Simulation summary

crystal  space group  case  theory  remark  surface formation energy [J m-2]
NbAs2  C2/m  (100) face, 8.1 Å film  MS2  doubtful: it includes the strain energy of another functional's geometry  1.67
BaAg2SnS4  I222  (010) face, 7.1 Å film  DFT-r2SCAN  -  0.27
LiAg  I4_1/amd  (001) face, 9.1 Å film  PBEsol+D3  doubtful: it includes the strain energy of another functional's geometry  1.09
CsKTe3  Cmc21  (110) surface, 20.8 Å film  PBE+D3  doubtful: it includes the strain energy of another functional's geometry  0.26
D019 Zr3Al  -  (0001) face, 7.5 Å film  rSCAN  doubtful: it includes the strain energy of another functional's geometry  1.80
TiTaRu4Al2  R-3m  (11-20) face, 10.7 Å film  DFT-PBEsol  -  2.74
scheelite LaNbO4  -  (001) face, 8.8 Å film  DFT-r2SCAN  doubtful: it includes the strain energy of another functional's geometry  0.81
Ta2O5  Pmmn  (010) face, 6.5 Å film  MACE-MPA-0 (machine-learned potential)  doubtful  0.70
ordered Zr0.5Ti0.5N  R-3m  (11-20) face, 4.7 Å film  PET-OMat-S (machine-learned potential)  -  2.54
rock-salt MgSe  Fm-3m  (001) surface, 10.9 Å film  DFT-PBE  doubtful: it includes the strain energy of another functional's geometry  0.29
ordered W0.5Mo0.5N  P3m1  (11-20) face, 8.7 Å film  DFT-PBE  doubtful: it includes the strain energy of another functional's geometry  1.22
wurtzite CdS  P6_3mc  (11-20) face, 6.2 Å film  PBE+D3  doubtful: it includes the strain energy of another functional's geometry  0.56